Calculations on the RbAu(100) (Pm-3m)/NiO(100) (Fm-3m) heterojunction with r²SCAN+rVV10 with HSE06 band edges yield a VBO (RbAu relative to NiO) of 1.71 eV and a CBO (RbAu relative to NiO) of -2.74 eV.